r²SCAN+rVV10 run on trigonal ZrLi₂F₆ finished: theoretical minimum direct band gap = 7.573 eV
PBEsol run on (110)-oriented Si₂C surface in I4₁/amd, no. 141, film thickness 6.9 Å (remark: doubtful: the reference from which the result counts may be unsound) finished: surface energy = 2.0 J m-2
PET-MAD-S 1.6 (machine-learned potential) run on Y₆SiSe₃S₂ in C2/m, no. 12 finished: ΔHf = -2.0 eV/atom
HISS run on Fe3N2 in Pnma, (001) surface, 16.5 Å film finished: theoretical Eg = 0.0 eV